{"compound": "tetragonal Ti4ZnAl11", "space_group": "P4mm", "system": "point defect Cd_Al (site 4 of 7), 9.09% Cd doping", "method": "r²SCAN", "unit-cell edge length a [Å]": 3.899, "unit cell dimension c [Å]": 16.65, "average distance from the impurity site to the 12 nearest atoms [Å]": 2.849, "relative change in volume per atom [%]": 2.150}
{"compound": "enargite-type Cu3SbS4", "system": "point defect Ta_Sb, 1-in-4 replacement", "method": "r²SCAN", "unit-cell edge length a [Å]": 7.530, "b lattice parameter [Å]": 6.519, "unit cell dimension c [Å]": 6.255, "average distance from the impurity site to the 4 nearest atoms [Å]": 2.310, "relative change in volume per atom [%]": -0.819}